DFT results

r2SCAN+rVV10 predicts that monoclinic As2O7Zn2 (C2/c) has a B0 of 79 GPa.